DFT results

1. Ni5Pt6Ge (Immm): r2SCAN ρ_calc 15.89 g cm⁻³, E_hull (compound itself excluded from the hull) 24 meV atom⁻¹, E_coh 5.28 eV/atom, DOS at E_F 0.92 per eV per atom
2. AgTaWO6 (R3): r2SCAN ρ_calc 8.14 g cm⁻³, E_hull (compound itself excluded from the hull) 26 meV atom⁻¹, E_coh 6.23 eV/atom
3. Sr2PtGa (R3m): optB86b-vdW ρ_calc 5.57 g cm⁻³, E_hull (compound itself excluded from the hull) 40 meV atom⁻¹, DOS at E_F 0.88 per eV per atom
4. CaMn3(P2O7)2 (P21/c): r2SCAN+U ρ_calc 3.51 g cm⁻³, E_hull (compound itself excluded from the hull) 10 meV atom⁻¹